Computed values

HSEsol predicts that a sheet of SnGeSe2 has a calculated direct gap Eg,dir of 1.686 eV.
PET-OMat-S (machine-learned potential) predicts that Hf2TiNbN4 (Pmmm) has a V/N of 11.0 Å^3/atom.